## wolframite InTaO4 in P2/c, temperature: 300, mass of: In, mass: 45.0
Boltzmann equation in r²SCAN, with In's mass set to 45 results
share of the lattice thermal conductivity that is tunnelling between modes at 300 K by the Boltzmann equation in r2SCAN, with one element's mass changed: 3.00 %
share of the heat-carrying phonons' scattering that is by four-phonon collisions at 300 K by the Boltzmann equation in r2SCAN, with one element's mass changed: 3.0 %
free path beyond which half of the heat is carried at 300 K by the Boltzmann equation in r2SCAN, with one element's mass changed: 60.9 nm
lattice thermal conductivity along a at 300 K by the Boltzmann equation in r2SCAN, with one element's mass changed: 12.14 W/(m K)
lattice thermal conductivity along b at 300 K by the Boltzmann equation in r2SCAN, with one element's mass changed: 9.10 W/(m K)
lattice thermal conductivity along c at 300 K by the Boltzmann equation in r2SCAN, with one element's mass changed: 15.79 W/(m K)

## MgSb2O4 in P42/mbc, temperature: 300, grain: 20, mass of: Sb, mass: 300.0
Boltzmann equation in r²SCAN, with Sb's mass set to 300 results
share of the lattice thermal conductivity that is tunnelling between modes at 300 K by the Boltzmann equation in r2SCAN, with one element's mass changed: 6.71 %
share of the heat-carrying phonons' scattering that is by four-phonon collisions at 300 K by the Boltzmann equation in r2SCAN, with one element's mass changed: 13.0 %
free path beyond which half of the heat is carried at 300 K by the Boltzmann equation in r2SCAN, with one element's mass changed: 33.3 nm
lattice thermal conductivity along a at 300 K by the Boltzmann equation in r2SCAN, with one element's mass changed: 3.15 W/(m K)
lattice thermal conductivity along b at 300 K by the Boltzmann equation in r2SCAN, with one element's mass changed: 3.15 W/(m K)
lattice thermal conductivity along c at 300 K by the Boltzmann equation in r2SCAN, with one element's mass changed: 5.71 W/(m K)

## half-Heusler ZrNiSn in F-43m, temperature: 300, mass of: Zr, mass: 118.7
Boltzmann equation in r²SCAN, with Zr's mass set to 118.7 results
share of the lattice thermal conductivity that is tunnelling between modes at 300 K by the Boltzmann equation in r2SCAN, with one element's mass changed: 0.67 %
share of the heat-carrying phonons' scattering that is by four-phonon collisions at 300 K by the Boltzmann equation in r2SCAN, with one element's mass changed: 4.6 %
free path beyond which half of the heat is carried at 300 K by the Boltzmann equation in r2SCAN, with one element's mass changed: 46.7 nm
lattice thermal conductivity along a at 300 K by the Boltzmann equation in r2SCAN, with one element's mass changed: 20.80 W/(m K)
lattice thermal conductivity along b at 300 K by the Boltzmann equation in r2SCAN, with one element's mass changed: 20.80 W/(m K)
lattice thermal conductivity along c at 300 K by the Boltzmann equation in r2SCAN, with one element's mass changed: 20.80 W/(m K)

## RbBiO2 in C2/c, #15, temperature: 300, mass of: Rb, mass: 300.0
Boltzmann equation in r²SCAN+rVV10, with Rb's mass set to 300 results
share of the lattice thermal conductivity that is tunnelling between modes at 300 K by the Boltzmann equation in r2SCAN, with one element's mass changed: 6.01 %
share of the heat-carrying phonons' scattering that is by four-phonon collisions at 300 K by the Boltzmann equation in r2SCAN, with one element's mass changed: 10.9 %
free path beyond which half of the heat is carried at 300 K by the Boltzmann equation in r2SCAN, with one element's mass changed: 23.5 nm
lattice thermal conductivity along a at 300 K by the Boltzmann equation in r2SCAN, with one element's mass changed: 2.28 W/(m K)
lattice thermal conductivity along b at 300 K by the Boltzmann equation in r2SCAN, with one element's mass changed: 1.25 W/(m K)
lattice thermal conductivity along c at 300 K by the Boltzmann equation in r2SCAN, with one element's mass changed: 3.10 W/(m K)

## chalcopyrite CuGaTe2, temperature: 300, mass of: Ga, mass: 27.0
Boltzmann equation in r²SCAN+rVV10, with Ga's mass set to 27 results
share of the lattice thermal conductivity that is tunnelling between modes at 300 K by the Boltzmann equation in r2SCAN, with one element's mass changed: 1.13 %
share of the heat-carrying phonons' scattering that is by four-phonon collisions at 300 K by the Boltzmann equation in r2SCAN, with one element's mass changed: 15.9 %
free path beyond which half of the heat is carried at 300 K by the Boltzmann equation in r2SCAN, with one element's mass changed: 178.6 nm
lattice thermal conductivity along a at 300 K by the Boltzmann equation in r2SCAN, with one element's mass changed: 12.53 W/(m K)
lattice thermal conductivity along b at 300 K by the Boltzmann equation in r2SCAN, with one element's mass changed: 12.53 W/(m K)
lattice thermal conductivity along c at 300 K by the Boltzmann equation in r2SCAN, with one element's mass changed: 11.87 W/(m K)

## perovskite NaSbO3 in Pnma, temperature: 300, mass of: Na, mass: 87.6
Boltzmann equation in r²SCAN, with Na's mass set to 87.6 results
share of the lattice thermal conductivity that is tunnelling between modes at 300 K by the Boltzmann equation in r2SCAN, with one element's mass changed: 5.95 %
share of the heat-carrying phonons' scattering that is by four-phonon collisions at 300 K by the Boltzmann equation in r2SCAN, with one element's mass changed: 10.8 %
free path beyond which half of the heat is carried at 300 K by the Boltzmann equation in r2SCAN, with one element's mass changed: 35.3 nm
lattice thermal conductivity along a at 300 K by the Boltzmann equation in r2SCAN, with one element's mass changed: 7.43 W/(m K)
lattice thermal conductivity along b at 300 K by the Boltzmann equation in r2SCAN, with one element's mass changed: 6.55 W/(m K)
lattice thermal conductivity along c at 300 K by the Boltzmann equation in r2SCAN, with one element's mass changed: 6.80 W/(m K)

## monoclinic Cu2SiS3 in Cc, temperature: 300, mass of: Si, mass: 72.6
Boltzmann equation in r²SCAN, with Si's mass set to 72.6 results
share of the lattice thermal conductivity that is tunnelling between modes at 300 K by the Boltzmann equation in r2SCAN, with one element's mass changed: 3.05 %
share of the heat-carrying phonons' scattering that is by four-phonon collisions at 300 K by the Boltzmann equation in r2SCAN, with one element's mass changed: 12.5 %
free path beyond which half of the heat is carried at 300 K by the Boltzmann equation in r2SCAN, with one element's mass changed: 131.5 nm
lattice thermal conductivity along a at 300 K by the Boltzmann equation in r2SCAN, with one element's mass changed: 5.56 W/(m K)
lattice thermal conductivity along b at 300 K by the Boltzmann equation in r2SCAN, with one element's mass changed: 5.02 W/(m K)
lattice thermal conductivity along c at 300 K by the Boltzmann equation in r2SCAN, with one element's mass changed: 5.49 W/(m K)

## HgZn2Se3 in Cc, #9, temperature: 300, mass of: Hg, mass: 112.4
Boltzmann equation in r²SCAN+rVV10, with Hg's mass set to 112.4 results
share of the lattice thermal conductivity that is tunnelling between modes at 300 K by the Boltzmann equation in r2SCAN, with one element's mass changed: 8.69 %
share of the heat-carrying phonons' scattering that is by four-phonon collisions at 300 K by the Boltzmann equation in r2SCAN, with one element's mass changed: 26.3 %
free path beyond which half of the heat is carried at 300 K by the Boltzmann equation in r2SCAN, with one element's mass changed: 40.5 nm
lattice thermal conductivity along a at 300 K by the Boltzmann equation in r2SCAN, with one element's mass changed: 2.02 W/(m K)
lattice thermal conductivity along b at 300 K by the Boltzmann equation in r2SCAN, with one element's mass changed: 1.65 W/(m K)
lattice thermal conductivity along c at 300 K by the Boltzmann equation in r2SCAN, with one element's mass changed: 2.07 W/(m K)

## MgZn4Te5 in I-4, temperature: 300, mass of: Mg, mass: 65.4
Boltzmann equation in r²SCAN+rVV10, with Mg's mass set to 65.4 results
share of the lattice thermal conductivity that is tunnelling between modes at 300 K by the Boltzmann equation in r2SCAN, with one element's mass changed: 1.07 %
share of the heat-carrying phonons' scattering that is by four-phonon collisions at 300 K by the Boltzmann equation in r2SCAN, with one element's mass changed: 20.1 %
free path beyond which half of the heat is carried at 300 K by the Boltzmann equation in r2SCAN, with one element's mass changed: 396.8 nm
lattice thermal conductivity along a at 300 K by the Boltzmann equation in r2SCAN, with one element's mass changed: 13.42 W/(m K)
lattice thermal conductivity along b at 300 K by the Boltzmann equation in r2SCAN, with one element's mass changed: 13.42 W/(m K)
lattice thermal conductivity along c at 300 K by the Boltzmann equation in r2SCAN, with one element's mass changed: 13.20 W/(m K)

## CdAsP in C2, #5, temperature: 300, mass of: P, mass: 121.8
Boltzmann equation in r²SCAN+rVV10, with P's mass set to 121.8 results
share of the lattice thermal conductivity that is tunnelling between modes at 300 K by the Boltzmann equation in r2SCAN, with one element's mass changed: 2.00 %
share of the heat-carrying phonons' scattering that is by four-phonon collisions at 300 K by the Boltzmann equation in r2SCAN, with one element's mass changed: 9.0 %
free path beyond which half of the heat is carried at 300 K by the Boltzmann equation in r2SCAN, with one element's mass changed: 60.8 nm
lattice thermal conductivity along a at 300 K by the Boltzmann equation in r2SCAN, with one element's mass changed: 5.77 W/(m K)
lattice thermal conductivity along b at 300 K by the Boltzmann equation in r2SCAN, with one element's mass changed: 3.04 W/(m K)
lattice thermal conductivity along c at 300 K by the Boltzmann equation in r2SCAN, with one element's mass changed: 3.72 W/(m K)

## ordered ZnTe0.25S0.75 in R3m, #160, temperature: 300, grain: 20, mass of: S, mass: 79.0
Boltzmann equation in r²SCAN+rVV10, with S's mass set to 79 results
share of the lattice thermal conductivity that is tunnelling between modes at 300 K by the Boltzmann equation in r2SCAN, with one element's mass changed: 2.00 %
share of the heat-carrying phonons' scattering that is by four-phonon collisions at 300 K by the Boltzmann equation in r2SCAN, with one element's mass changed: 16.0 %
free path beyond which half of the heat is carried at 300 K by the Boltzmann equation in r2SCAN, with one element's mass changed: 81.8 nm
lattice thermal conductivity along a at 300 K by the Boltzmann equation in r2SCAN, with one element's mass changed: 12.94 W/(m K)
lattice thermal conductivity along b at 300 K by the Boltzmann equation in r2SCAN, with one element's mass changed: 12.94 W/(m K)
lattice thermal conductivity along c at 300 K by the Boltzmann equation in r2SCAN, with one element's mass changed: 9.40 W/(m K)

## LiCuGa2Te4 in I-4, temperature: 300, mass of: Li, mass: 63.5
Boltzmann equation in r²SCAN+rVV10, with Li's mass set to 63.5 results
share of the lattice thermal conductivity that is tunnelling between modes at 300 K by the Boltzmann equation in r2SCAN, with one element's mass changed: 1.00 %
share of the heat-carrying phonons' scattering that is by four-phonon collisions at 300 K by the Boltzmann equation in r2SCAN, with one element's mass changed: 16.0 %
free path beyond which half of the heat is carried at 300 K by the Boltzmann equation in r2SCAN, with one element's mass changed: 114.9 nm
lattice thermal conductivity along a at 300 K by the Boltzmann equation in r2SCAN, with one element's mass changed: 5.37 W/(m K)
lattice thermal conductivity along b at 300 K by the Boltzmann equation in r2SCAN, with one element's mass changed: 5.37 W/(m K)
lattice thermal conductivity along c at 300 K by the Boltzmann equation in r2SCAN, with one element's mass changed: 5.57 W/(m K)

## Cu2BeSiTe4 in I-42m, #121, temperature: 300, mass of: Be, mass: 65.4
Boltzmann equation in r²SCAN, with Be's mass set to 65.4 results
share of the lattice thermal conductivity that is tunnelling between modes at 300 K by the Boltzmann equation in r2SCAN, with one element's mass changed: 0.85 %
share of the heat-carrying phonons' scattering that is by four-phonon collisions at 300 K by the Boltzmann equation in r2SCAN, with one element's mass changed: 12.9 %
free path beyond which half of the heat is carried at 300 K by the Boltzmann equation in r2SCAN, with one element's mass changed: 119.5 nm
lattice thermal conductivity along a at 300 K by the Boltzmann equation in r2SCAN, with one element's mass changed: 12.11 W/(m K)
lattice thermal conductivity along b at 300 K by the Boltzmann equation in r2SCAN, with one element's mass changed: 12.11 W/(m K)
lattice thermal conductivity along c at 300 K by the Boltzmann equation in r2SCAN, with one element's mass changed: 9.02 W/(m K)

## BaNiO3 in P63cm, #185, temperature: 300, grain: 20, mass of: Ba, mass: 24.0
Boltzmann equation in r²SCAN, with Ba's mass set to 24 results
share of the lattice thermal conductivity that is tunnelling between modes at 300 K by the Boltzmann equation in r2SCAN, with one element's mass changed: 7.99 %
share of the heat-carrying phonons' scattering that is by four-phonon collisions at 300 K by the Boltzmann equation in r2SCAN, with one element's mass changed: 14.0 %
free path beyond which half of the heat is carried at 300 K by the Boltzmann equation in r2SCAN, with one element's mass changed: 15.9 nm
lattice thermal conductivity along a at 300 K by the Boltzmann equation in r2SCAN, with one element's mass changed: 4.12 W/(m K)
lattice thermal conductivity along b at 300 K by the Boltzmann equation in r2SCAN, with one element's mass changed: 4.12 W/(m K)
lattice thermal conductivity along c at 300 K by the Boltzmann equation in r2SCAN, with one element's mass changed: 28.26 W/(m K)

## HgZn2Te3 in Cc, temperature: 300, grain: 20, mass of: Hg, mass: 24.3
Boltzmann equation in r²SCAN+rVV10, with Hg's mass set to 24.3 results
share of the lattice thermal conductivity that is tunnelling between modes at 300 K by the Boltzmann equation in r2SCAN, with one element's mass changed: 3.13 %
share of the heat-carrying phonons' scattering that is by four-phonon collisions at 300 K by the Boltzmann equation in r2SCAN, with one element's mass changed: 30.3 %
free path beyond which half of the heat is carried at 300 K by the Boltzmann equation in r2SCAN, with one element's mass changed: 166.1 nm
lattice thermal conductivity along a at 300 K by the Boltzmann equation in r2SCAN, with one element's mass changed: 5.47 W/(m K)
lattice thermal conductivity along b at 300 K by the Boltzmann equation in r2SCAN, with one element's mass changed: 4.95 W/(m K)
lattice thermal conductivity along c at 300 K by the Boltzmann equation in r2SCAN, with one element's mass changed: 5.21 W/(m K)

## K2PbIn2O6 in C2/m, temperature: 300, mass of: K, mass: 137.3
Boltzmann equation in r²SCAN, with K's mass set to 137.3 results
share of the lattice thermal conductivity that is tunnelling between modes at 300 K by the Boltzmann equation in r2SCAN, with one element's mass changed: 7.17 %
share of the heat-carrying phonons' scattering that is by four-phonon collisions at 300 K by the Boltzmann equation in r2SCAN, with one element's mass changed: 8.8 %
free path beyond which half of the heat is carried at 300 K by the Boltzmann equation in r2SCAN, with one element's mass changed: 9.9 nm
lattice thermal conductivity along a at 300 K by the Boltzmann equation in r2SCAN, with one element's mass changed: 4.50 W/(m K)
lattice thermal conductivity along b at 300 K by the Boltzmann equation in r2SCAN, with one element's mass changed: 4.57 W/(m K)
lattice thermal conductivity along c at 300 K by the Boltzmann equation in r2SCAN, with one element's mass changed: 2.25 W/(m K)